DFT results

When MnNbTaB4 (Imm2) is calculated with MACE-MPA-0 (machine-learned potential), the G_Hill is 176.6 GPa, the isotropic Young's modulus in the Voigt–Reuss–Hill (VRH) scheme is 434.4 GPa, the isotropic Poisson ratio (VRH) is 0.230, the polycrystalline longitudinal elastic wave velocity vl is 7.444 km s⁻¹, the isotropic aggregate VS is 4.409 km s⁻¹ and the Debye characteristic temperature from elastic data is 681.4 K.
When VTi3Hf3N7 (R3m) is calculated with PET-OMat-S (machine-learned potential), the G_Hill is 146.3 GPa, the isotropic Young's modulus in the Voigt–Reuss–Hill (VRH) scheme is 368.5 GPa, the stiffness matrix element C11 is 437.9 GPa, the stiffness matrix element C12 is 155.1 GPa, the stiffness matrix element C13 is 172.7 GPa and the stiffness matrix element C33 is 420.0 GPa.
We ran PET-MAD-S 1.6+D3(BJ) (machine-learned potential) on ordered WSTe0.5Se0.5 (Imm2) and found that its G_Hill is 31.42 GPa, its isotropic Young's modulus in the Voigt–Reuss–Hill (VRH) scheme is 78.61 GPa, its max. Γ phonon freq. (computed cell) is 416.4 cm-1, its energy of mixing ΔE_mix (reference states: WSSe and WSTe, both in space group P-6m2) is -2.429 meV atom⁻¹ and its isotropic Poisson ratio (VRH) is 0.251.
When YNbSi (I4/mmm) is calculated with PET-OMat-S (machine-learned potential), the G_Hill is 46.95 GPa, the isotropic Young's modulus in the Voigt–Reuss–Hill (VRH) scheme is 122.1 GPa, the stiffness matrix element C11 is 143.6 GPa, the stiffness matrix element C12 is 115.2 GPa, the stiffness matrix element C13 is 57.59 GPa and the stiffness matrix element C33 is 173.6 GPa.
We ran DFT (PBEsol) on ordered Sn0.5Ge0.5Se0.25Te0.75 (Cm) and found that its G_Hill is 25.46 GPa, its isotropic Young's modulus in the Voigt–Reuss–Hill (VRH) scheme is 63.47 GPa and its isotropic Poisson ratio (VRH) is 0.247.
We ran MACE-MPA-0 (machine-learned potential) on Ta4Cr3WN4 (I4mm) and found that its G_Hill is 112.1 GPa, its isotropic Young's modulus in the Voigt–Reuss–Hill (VRH) scheme is 296.3 GPa, its max. Γ phonon freq. (computed cell) is 440.6 cm-1, its energy of mixing ΔE_mix (reference states: TaCrN and TaWN, both in space group P4/nmm) is 1.222 meV atom⁻¹, its isotropic Poisson ratio (VRH) is 0.322 and its polycrystalline longitudinal elastic wave velocity vl is 5.607 km s⁻¹.
When YPt2B2C (I4/mmm) is calculated with PET-OMat-S (machine-learned potential), the G_Hill is 83.02 GPa, the isotropic Young's modulus in the Voigt–Reuss–Hill (VRH) scheme is 219.4 GPa, the stiffness matrix element C11 is 293.1 GPa, the stiffness matrix element C12 is 167.3 GPa, the stiffness matrix element C13 is 141.6 GPa and the stiffness matrix element C33 is 357.0 GPa.
When MnS2O6F2 (P-3) is calculated with rVV10, the G_Hill is 12.97 GPa, the isotropic Young's modulus in the Voigt–Reuss–Hill (VRH) scheme is 32.16 GPa, the stiffness matrix element C11 is 43.58 GPa, the stiffness matrix element C12 is 5.85 GPa, the stiffness matrix element C13 is 15.49 GPa and the stiffness matrix element C33 is 26.15 GPa.